Calculated properties

* hexagonal Zr₃C₂S (#194), neutral S_C, 48-atom cell: SOGGA density of states within about 0.4 eV of the Fermi level 0.295 states/eV per atom